BSE on r2SCAN predicts that monoclinic Sn4Se3S [Pm, #6] has a S K-edge linear dichroism of 0.16 Mb and a BSE core-exciton binding energy of the first S K-edge peak of -1.1 eV.
BSE on r2SCAN predicts that tetragonal Ba5OS4 [I4, #79] has a S K-edge linear dichroism of 0.03 Mb and a BSE core-exciton binding energy of the first S K-edge peak of -2.2 eV.
BSE on r2SCAN predicts that trigonal InSiS3 [P-31m, #162] has a S K-edge linear dichroism of 0.07 Mb and a BSE core-exciton binding energy of the first S K-edge peak of 0.0 eV.
BSE on r2SCAN gives chalcopyrite copper thiogallate a S K-edge linear dichroism of 0.05 Mb and a BSE core-exciton binding energy of the first S K-edge peak of 0.0 eV.
BSE on r2SCAN gives monoclinic K2Dy4Cu4S9 [C2/m, #12] a S K-edge linear dichroism of 0.12 Mb and a BSE core-exciton binding energy of the first S K-edge peak of -1.1 eV.
BSE on r2SCAN predicts that Bi4MgS7 [Cm] has a S K-edge linear dichroism of 0.41 Mb and a BSE core-exciton binding energy of the first S K-edge peak of -0.4 eV.
BSE on r2SCAN predicts that monoclinic Dy4MgS7 [C2/m, #12] has a S K-edge linear dichroism of 0.07 Mb and a BSE core-exciton binding energy of the first S K-edge peak of -4.2 eV.
BSE on r2SCAN gives tetragonal AgCuAl2S4 [I-4, #82] a S K-edge linear dichroism of 0.05 Mb and a BSE core-exciton binding energy of the first S K-edge peak of -0.7 eV.
BSE on r2SCAN gives Ag2ZnSnTe3S [Cm] a S K-edge linear dichroism of 0.30 Mb and a BSE core-exciton binding energy of the first S K-edge peak of -0.1 eV.
BSE on r2SCAN predicts that LaCuOS [P4/nmm] has a S K-edge linear dichroism of 0.18 Mb and a BSE core-exciton binding energy of the first S K-edge peak of -1.3 eV.
BSE on r2SCAN gives trigonal Bi2Ge2S5 [P-3m1, #164] a S K-edge linear dichroism of 0.16 Mb and a BSE core-exciton binding energy of the first S K-edge peak of -0.7 eV.
BSE on r2SCAN gives monoclinic Na2Pb3S4 [C2/m, #12] a S K-edge linear dichroism of 0.13 Mb and a BSE core-exciton binding energy of the first S K-edge peak of -0.9 eV.